First-principles data

## shorted BaTiO₃ FeCAP (P4mm phase, (001) orientation) with SrO-terminated SrRuO₃(001) on both sides, film: 21 cation layers, termination: TiO₂, electrodes: SrRuO₃ (cubic perovskite) strained to the film, model: abrupt single-domain
r2SCAN+rVV10 results
remark: not checked against measurements
Ez in the film (+z along the out-of-plane polarization): -2.1 MV/cm

## tetragonal molybdenum disilicide (I4/mmm, #139), interstitial N
r2SCAN + defect scattering theory results
remark: not checked against measurements; only the initial slope, as a whole at.% may add far less
direction-averaged residual resistivity per atomic percent in the dilute limit: 122 μΩ cm per at.%
a-axis residual resistivity per atomic percent in the dilute limit: 62.3 μΩ cm per at.%
out-of-plane (c-axis) residual resistivity per at.%, dilute limit: 242 μΩ cm per at.%

## reaction Co(iPr-dad)2* → Co(iPr-dad)* + iPr-dad* on Si-terminated CoSi2(111) precovered with 4.0 I per nm², 1.49 nm² cell, iPr-dad: 1,4-diisopropyl-1,4-diazabutadiene
harmonic transition-state theory on optB88-vdW//rev-vdW-DF2 results
remark: the same calculation in rev-vdW-DF2 missed its lab check on clean surfaces' barriers; the path may rise further; only an estimate, as no saddle converged; may be too fast, as any rise to the separated fragments isn't counted
log10 of the rate constant of the forward reaction in s⁻¹ at 200 °C: -4.9
log10 of the rate constant of the forward reaction in s⁻¹ at 300 °C: -1.8
log10 of the rate constant of the forward reaction in s⁻¹ at 400 °C: 0.3
log10 of the reactive sticking coefficient at 300 °C, neglecting site blocking by the layer: -9.4

## tungstenite (tungsten disulfide) (P6₃/mmc, #194), Au on the W site
HSE06 results
remark: spin-orbit coupling matters here, and is left out; less sure for a partly filled d or f shell
(0/-1) acceptor level above the valence band: 0.50 eV
(0/-1) acceptor level below the conduction band: 1.09 eV

## OH-covered Cu₂O(100) (5.6 bridging OH per nm²), a model for native Cu oxide, reaction O-H* + Ta(NMe2)5 → O-Ta(NMe2)4* + HNMe2 (Ta(NMe2)5 = pentakis(dimethylamido)tantalum), 1.43 nm² supercell
HSE06-D3(BJ)//r2SCAN+rVV10 results
remark: r2SCAN+rVV10 missed its lab check on barriers
activation barrier from the adsorbed state: 0.36 eV
transition-state energy relative to the separated reactants: -0.95 eV

## monoclinic hafnium oxide (P2₁/c, #14), interstitial F, total spin moment of 1 μB in the 0 charge state and 0 μB in the -1 charge state, with a metastable structure in the 0 charge state
HISS results
remark: the host also self-traps holes; such barriers missed their lab check, and real ones can be far lower
Marcus activation energy for hole capture by the defect in charge state -1: 0.00 eV

## gaseous BH(OMe)2, name: dimethoxyborane
binary-encounter-Bethe (BEB) theory on Hartree-Fock orbitals with an ωB97M-V threshold results
remark: not checked against measurements
peak electron-impact TICS: 10.2 Å²
peak position of the electron-impact ionization cross section: 86 eV

## the gas-phase dissociative ionization e⁻ + IrMe(CO) → Ir(CO)⁺ + CH3 + 2 e⁻
CCSD(T)//ωB97X-D3(BJ) results
remark: not checked against measurements; includes a large, rough spin-orbit shift
0 K thermochemical limit for the reaction: 11.08 eV